{"compound": "Zn atom dissolved interstitially in amorphous Y2O3", "system": "defect charge +1, EF at mid-gap, mean over cells (lowest-energy site in each)", "method": "r²SCAN", "remark": "not checked against measurements; a learned potential made the glass; the glass settled further in some cells", "incorporation energy with respect to bulk Zn [eV]": 0.24, "solution energy (atomic Zn reference) [eV]": -1.24}
{"compound": "Mo3Si (trimolybdenum silicide)", "space_group": "Pm-3n", "system": "Hf on the Si site", "method": "r²SCAN", "remark": "not checked against measurements", "Hf impurity formation energy, referenced to bulk Hf and bulk Si [eV]": 2.24}